Calculated properties

optB88-vdW//r2SCAN+rVV10 run on amorphous Si3N4 with surface densities of 4.3 NH2 and 4.3 NH per nm², trichloro(cyclopentadienyl)hafnium adsorbed on a full inhibitor layer of acetylacetone (enol) (bound by Hacac + NH2* → C5H7O2* + NH3; 3.4 per nm²), 1.16 nm² surface unit cell (remark: not checked against measurements; one patch of a glass that a learned potential made; the slab has a lower form) finished: molecular E_ads, negative for exothermic adsorption = -1.23 eV
rev-vdW-DF2//r2SCAN+rVV10 run on bare W(110), reaction Mo(CO)6 → Mo(CO)5* + CO* at a full inhibitor layer of 1,3-dimethylimidazol-2-ylidene (bound by IMe → C5H7N2* + ½ H2; 3.4 per nm²), 1.48 nm² cell (remark: not checked against measurements; other bonds change too) finished: adsorbed-product state energy with respect to the isolated reactants = -2.37 eV
PW6B95-D3(BJ)//ωB97X-D3(BJ) run on gas-phase ligand exchange TiCpCl3 + Si2H6 → TiHCpCl2 + SiH3SiH2Cl (remark: not checked against measurements) finished: Δ_rH(298 K) = 68.4 kJ/mol
CCSD(T)//ωB97X-D3(BJ) run on vapor-phase elimination of atomic O from GaO2 to give GaO (remark: not checked against measurements) finished: 0 K bond dissociation energy = 3.07 eV
r2SCAN-D4/SMD//B3LYP-D4 with 12 explicit outer waters run on formation of [Si(C2H2O3)(OH)2(H2O)] and H2O from [Si(OH)4] and C2H4O3 in aqueous solution, ligand, in any protonation state: glycolate (remark: not checked against measurements, and ωB97M-V/SMD's mean absolute error on binding constants is 1.8 log units) finished: log K at 25 °C = -0.4
r2SCAN+rVV10 run on layered hexagonal (held flat) AlN with In on 16.7% of the cation sites, with the dopants filling whole columns along c, stress-free, Al40In8N48 cell (remark: not checked against measurements) finished: lattice constant a = 3.353 Å, unit-cell parameter c = 4.338 Å
r²SCAN run on amorphous InGaZnO4 with a low mass density of 5.53 g cm⁻³, O atom (bonded to 1 In, 1 Ga and 2 Zn; to 1 Ga and 2 Zn without the defect; 3.64 Å from the defect) at an O vacancy (charge 0; the missing O was bonded to 2 In and 2 Zn; nearest metals In at 1.6 Å, In at 1.9 Å, Zn at 2.4 Å, Zn at 3.1 Å and Ga at 3.6 Å) (remark: not checked against measurements; a learned potential made the glass; with the core hole its sign may differ) finished: O 1s XPS binding energy shift (initial-state approximation) referenced to the mean of all O sites in the defect-free film = 0.86 eV, initial-state ΔBE(O 1s) vs. the same atom without the defect = 0.01 eV
transition-state theory on rev-vdW-DF2//r2SCAN+rVV10 run on amorphous HfO2 with 6.7 OH/nm², trichloro(cyclopentadienyl)hafnium adsorbed on a full inhibitor layer of bis(dimethylamino)dimethylsilane (bound by SiMe2(NMe2)2 + H* → SiC4H12N* + C2H7N; 1.7 per nm²), less one molecule per cell,, 1.19 nm² surface unit cell (remark: not checked against measurements; one patch of a glass that a learned potential made; with estimated vibrations) finished: Arrhenius E_des for intact molecular desorption at 250 °C = 0.90 eV, log10 of the rate coefficient for molecular desorption in s⁻¹ at 150 °C = 9.0, log10 of the rate coefficient for molecular desorption in s⁻¹ at 250 °C = 11.1, log10 of the rate coefficient for molecular desorption in s⁻¹ at 350 °C = 12.5